Simulation summary

- AlPt₃ [Pm3̄m, #221], +0.8% equibiaxial strain in (110): GGA-PBEsol atomic volume 14.7 Å3/atom